First-principles data

* MgPbS<sub>5</sub>SeSn<sub>4</sub> in Pm, no. 6: DFT (PBEsol) (remark: doubtful: the cell and its end members may not have kept one structure) energy of mixing from MgPbSn4Se6 and MgPbSn4S6 in the P2/m structure 3.004 meV/atom